{"formula": "V_O with 2 added F near the a-HfO2/a-In3GaZn2O8 interface", "case": "a-In3GaZn2O8 side of interface 1, d = 0.5 Å", "xc": "HSE06 hybrid DFT", "remark": "one site in one model; a lower structure may be missing; not checked against measurements", "binding energy (positive if bound) relative to 2 separate atoms of interstitial F 5.4 Å into the amorphous In3GaZn2O8, Fermi level at the VBM of amorphous In3GaZn2O8 [eV]": 4.96, "dissociation energy into 2 separate interstitial F atoms 5.4 Å into amorphous In3GaZn2O8 (positive if bound), Fermi level at midgap in amorphous In3GaZn2O8 [eV]": 4.96}